Q: What does r²SCAN give for BaSrCu4O6 in C2/m?
A: The energy of mixing from SrCu2O3 and BaCu2O3 in the Cmmm structure is 10.83 meV/atom.